Computed values

Compound & Space group & Method & Result \\
\hline
monoclinic La$_{4}$BiSb$_{2}$P & P2/m & r²SCAN+rVV10 & formation energy from the elements -1.50 eV/atom \\
C16H18O8Zn & C2 & r²SCAN+rVV10 & m$_{h}$* (∥ b) 2.5 m_e; m*$_{h}$,a 17 m_e \\
hexagonal ScCr$_{2}$B$_{6}$ & P6/mmm & r2SCAN & volume 8.4 Å3/atom \\
Fr2NaRuF6 & Fm-3m & r²SCAN shifted to the HSE06 gap & optical absorption coefficient for vertical transitions at a wavelength of 589 nm 0.00 per μm; limiting efficiency of a 0.5-micrometre-thick solar cell based on the direct absorption spectrum 0.1 % \\
rhombohedral Ba$_{2}$CaNi$_{3}$F$_{12}$ & R$\bar{3}$m & r²SCAN+U & m$_{e}$* in the ab plane 4.2 m_e \\
RbMo₃Se₃ (rubidium molybdenum selenide) & No. 176 & HSE06 & computed VBM–CBM gap 0.00 eV \\
monoclinic BaAg$_{2}$GeSeS$_{3}$ & Cm & r²SCAN+rVV10 & electron DOS effective mass 0.22 m_e; effective conduction band density of states (300 K) 2.6e+18 cm⁻³; energy separation between the two lowest conduction bands 1.96 eV; m$_{h}$* 0.53 m_e; m$_{dh}$* 0.54 m_e; N$_{v}$ at 300 K 9.9e+18 cm⁻³ \\
BaInTe2 & P21/c & r²SCAN+rVV10 & Ba 5p electron count per atom (filled states) 6.0; DOS-weighted average of E − E$_{F}$ over occupied Ba 5p states -14.00 eV; In 5s electron count per atom (filled states) 1.5; DOS-weighted average of E − E$_{F}$ over occupied In 5s states -4.78 eV; In 5p electron count per atom (filled states) 1.6; Te 5s electron count per atom (filled states) 1.8 \\
tetragonal Cs$_{2}$NbSCl$_{5}$ & I4mm & r²SCAN+rVV10 shifted to the HSE06 gap & refractive index for 589 nm light polarised normal to the c axis 1.96; refractive index n in the crystallographic c direction at λ = 589 nm 2.20 \\
monoclinic Zn$_{2}$MnPd$_{2}$O$_{8}$ & C2/m & r2SCAN & shear elastic modulus 31.8 GPa; modulus of elasticity 89.1 GPa; ν 0.40; D$_{calc}$ 6.18 g cm⁻³; bulk modulus −V(∂P/∂V) 148 GPa; universal elastic anisotropy (A$_{U}$) 48 \\
rhombohedral AgHgF$_{3}$ & R3c & r2SCAN & Ag 4d electron count per atom (filled states) 9.9; centroid of the occupied Ag 4d PDOS (E$_{VBM}$ = 0) -0.83 eV; Hg 5d electron count per atom (filled states) 9.9; centroid of the occupied Hg 5d PDOS (E$_{VBM}$ = 0) -4.84 eV; F 2p electron count per atom (filled states) 5.7; centroid of the occupied F 2p PDOS (E$_{VBM}$ = 0) -3.41 eV \\
rhombohedral PdPt$_{4}$Zn$_{2}$ & R$\bar{3}$m & r2SCAN & Zn quadrupolar coupling magnitude 21.6 MHz; highest-frequency Zn NQR line 6.49 MHz \\